Computed values

crystal	symmetry	functional	remark	result	measured
NiAs on an InAs (001) substrate	-	r2SCAN	-	interfacial energy 0.928 J m-2	-
MgTa4N3	R-3m	r2SCAN	-	bulk elastic modulus 258 GPa	-
B2Co3Fe2	I4_1/amd	r2SCAN	-	ε_misfit for the best simple lattice match to GaAs(001) without symmetry breaking 1.6 %	-
P-3m1 SrMg2As2 (0001)/Fm-3m CeO2 (111) stack	-	r2SCAN+rVV10 with HSE06 band edges	-	valence band offset ΔE_v (positive if lower in the substrate) 2.65 eV; conduction band offset ΔE_c (positive if lower in the substrate) 1.03 eV	-
P6_3/mmc Ti (10-11)/I-42d AgInS2 (103) interface	-	r2SCAN+rVV10	this method failed a lab check: work of separation	ideal work of separation 3.47 J m-2	-
Fm-3m CaF2 (111)/Fm-3m BaO (100) interface	-	r2SCAN+rVV10	-	ideal work of separation 0.302 J m-2; minimum interfacial distance 2.89 angstrom; potential step due to the interface dipole 0.115 eV	-
KTaO3/BiAl0.5Sc0.5O3 on GdScO3(001)	-	a dielectric-dependent hybrid+SOC	this method failed a lab check: barrier for electrons	conduction band offset ΔE_c (positive if lower in the first layer) 0.120 eV	-
Fm-3m SrS(100) on I-4 Cu2ZnGeTe4(001)	-	r2SCAN+rVV10 with HSE06 band edges	-	valence band offset ΔE_v (positive if lower in the substrate) -1.25 eV; conduction band offset ΔE_c (positive if lower in the substrate) 1.77 eV	-
P-3m1 Nd2O3(01-11) on P-3m1 La2O3(01-11)	-	r2SCAN+rVV10	-	ideal work of separation 2.08 J m-2; minimum interfacial distance 2.32 angstrom; potential step due to the interface dipole 0.151 eV	-
P63/mmc MoS2(0001) on R-3m B6O(0001)	-	r2SCAN+rVV10 with HSE06 band edges	-	valence band offset ΔE_v (positive if lower in the substrate) 2.14 eV; conduction band offset ΔE_c (positive if lower in the substrate) 0.787 eV	-
P6_3mc GaN (11-20)/I4_1/amd TiO2 (101) stack, fit 2	-	r2SCAN+rVV10 with HSE06 band edges	-	valence band offset ΔE_v (positive if lower in the substrate) 2.08 eV; conduction band offset ΔE_c (positive if lower in the substrate) 1.68 eV	the interface of GaN with TiO2: valence band offset = 0.09 eV (GaN's edge is the higher, oxidised Ti film, XPS), conduction band offset = 0.34 eV (GaN's edge is the higher, oxidised Ti film, XPS)
Pm-3m SrTiO3 (100)/F-43m AlP (100) stack, fit 2	-	r2SCAN+rVV10 with HSE06 band edges	-	valence band offset ΔE_v (positive if lower in the substrate) -2.33 eV; conduction band offset ΔE_c (positive if lower in the substrate) -1.26 eV	-
BaSi on amorphous Al2O3	-	r2SCAN	a learned potential made the glass	metal work function after separation from the dielectric 2.32 eV; unrelaxed W_sep 1.67 J m-2	-
C5Ta6	C2/m	r2SCAN	-	atomic volume 12.0 Å³/atom	-
PdCoO2 on an In2AsP (001) substrate	-	r2SCAN with HSE06 band edges	this method failed a lab check: a barrier's change between two contacts on one III–V crystal; this method failed a lab check: a barrier's change between two nitrides or other such compounds on Si or Ge	n-type Schottky barrier height -0.0547 eV; p-type Schottky barrier height 0.805 eV	-
P63/mmc Co(10-10) on Cmcm ZrGe2(010)	-	r2SCAN+rVV10	-	ideal work of separation 3.85 J m-2; minimum interfacial distance 2.39 angstrom; contact potential difference V_CPD 1.12 eV	-
C2/c NdNbO4(010) on C2/c LaNbO4(010)	-	r2SCAN+rVV10 with HSE06 band edges	4f levels left out	valence band offset ΔE_v (positive if lower in the substrate) -0.0603 eV; conduction band offset ΔE_c (positive if lower in the substrate) -0.137 eV	-
Pm-3m ScRh3 (100) on top of P-43n Ag3PO4 (100)	-	r2SCAN+rVV10 with HSE06 band edges	this method failed a lab check: a barrier's change between two metals on one substrate	n-type Schottky barrier height 0.185 eV; p-type Schottky barrier height 1.58 eV	-
P-3m1 MgBr2 (0001)/P-4m2 Si3Ge (210) [diamond structure (310)] stack	-	r2SCAN+rVV10 with HSE06 band edges	-	valence band offset ΔE_v (positive if lower in the substrate) -3.05 eV; conduction band offset ΔE_c (positive if lower in the substrate) 1.58 eV	-
Fm-3m NaCl (100)/I-42m Cu2HgSiTe4 (001) stack	-	r2SCAN+rVV10 with HSE06 band edges	-	valence band offset ΔE_v (positive if lower in the substrate) -3.31 eV; conduction band offset ΔE_c (positive if lower in the substrate) 2.68 eV	-
In0.5625Ga0.4375As0.0625Sb0.9375/In0.25Al0.75As0.5Sb0.5, pseudomorphic on In0.125Al0.875Sb(001)	-	HSE06+SOC	-	conduction band offset ΔE_c (positive if lower in the first layer) 0.478 eV; valence band offset ΔE_v (positive if lower in the second layer) 0.530 eV; computed E_g(first layer) 0.190 eV; computed E_g(second layer) 1.20 eV	-
Pm-3m KTaO3 (110)/P4mm PbTiO3 (100) interface, fit 2	-	r2SCAN+rVV10	-	ideal work of separation 1.22 J m-2; minimum interfacial distance 2.02 angstrom; potential step due to the interface dipole -1.61 eV	-
Fm-3m Al (110)/R-3m SrCN2 (01-12) interface, fit 2	-	r2SCAN+rVV10	-	minimum interfacial distance 1.97 angstrom; potential step due to the interface dipole 1.91 eV	-
Pm-3m FeCo (110)/Fm-3m NaCl (110) interface, fit 2	-	r2SCAN+rVV10	this method failed a lab check: work of separation	ideal work of separation 0.596 J m-2	-
P63/mmc Tm(10-10) on F-43m ZnS(100)	-	r2SCAN+rVV10	this method failed a lab check: work of separation	ideal work of separation 2.85 J m-2	-
I4/mmm In(001) on P21/c Ag2SiS3(001)	-	r2SCAN+rVV10	-	minimum interfacial distance 2.82 angstrom; potential step due to the interface dipole -0.683 eV	-
P63/mmc Zr(10-10) on Fm-3m SrO(100)	-	r2SCAN+rVV10 with HSE06 band edges	this method failed a lab check: a barrier's change between two metals on one substrate	n-type Schottky barrier height 0.504 eV; p-type Schottky barrier height 4.27 eV	-
P4/mmm Ca3BN3(100) on P42/mnm MgH2(110)	-	r2SCAN+rVV10 with HSE06 band edges	-	valence band offset ΔE_v (positive if lower in the substrate) 4.03 eV; conduction band offset ΔE_c (positive if lower in the substrate) 0.446 eV	-
P6_3/mmc Ti (0001)/Fm-3m CaF2 (111) interface	-	r2SCAN+rVV10	-	minimum interfacial distance 2.11 angstrom; potential step due to the interface dipole 2.42 eV	-
Fm-3m Ir2P (111)/Cmcm BaCu4S3 (010) interface	-	r2SCAN+rVV10	-	minimum interfacial distance 2.58 angstrom; potential step due to the interface dipole 2.47 eV	-
F-43m GaP(111)A on P63mc ZnS(0001)B [4H polytype], fit 2	-	r2SCAN+rVV10 with HSE06 band edges	-	valence band offset ΔE_v (positive if lower in the substrate) 0.713 eV; conduction band offset ΔE_c (positive if lower in the substrate) -0.516 eV	the interface of ZnS with GaP: valence band offset = 0.83 eV (GaP's edge is the higher)
AlNdPt	Pnma	r2SCAN	-	formation energy per atom -1.15 eV per atom	-